Calculated properties

According to HSE06-D3(BJ) on r²SCAN+rVV10 geometries, monolayer PtSSe on monolayer PtS₂, S-Pt-Se from the bottom, in AbC BcA stacking (atomic planes listed from the bottom, A/B/C for anions, layers strained to share one in-plane unit cell) (remark: not checked against measurements) has a potential step (top vacuum minus bottom vacuum) of 757.1 mV.

At the rev-vdW-DF2 level, a bilayer of GaSe-type GaInSe2 (Se-Ga-In-Se from the bottom) on ZrSe2 midway between AbC AbbA and AbC BccB stacking (sites lettered from the bottom, anions in capitals, strained to a common lattice) (remark: not checked against measurements) shows a potential step (top vacuum minus bottom vacuum) of -193.5 mV.